DFT results

[r²SCAN with semicore states] low-density a-InGaZnO4 model with ρ = 4.75 g·cm⁻³, Zn atom (bonded to 4 O at 1.92 to 2.15 Å), undefected host, quenched structure no. 6 (remark: such values missed their lab check; a learned potential made the glass): ⁶⁷Zn quadrupole coupling constant (C_Q) = 27.6 MHz
[HSE06 on r²SCAN geometries] amorphous In-Ga-Zn-O (In:Ga:Zn = 2:1:1), Zn atom (bonded to 4 O; 2.72 Å from the defect) at an O vacancy holding one H (charge -1; as H on metal; the missing O was bonded to 2 In and 1 Ga; nearest metals In at 1.9 Å, Ga at 2.1 Å, In at 2.3 Å, Zn at 2.7 Å and Zn at 3.2 Å) (remark: such values missed their lab check; a learned potential made the glass; it may ionize in a larger cell; metals trap two of the electrons, and in HSE06 such forms are almost never as stable as charge +1): ⁶⁷Zn quadrupole coupling constant (C_Q) = -24.5 MHz